Formula & Case & Method & Remark & Passivation reaction energy (negative if exothermic) exchanging atoms with black P and Ge (Fermi level at mid-gap of Si0.5Ge0.5) [eV] \\
\hline
Ge dangling bond (backed by two Si and one Ge) with P in place of the Ge near the interface of SiO2 on relaxed Si0.5Ge0.5(001) & located in Si$_{0.5}$Ge$_{0.5}$, interface 2 at a distance of 0.5 Å & HISS & one site in one model; not checked against measurements & -1.29 \\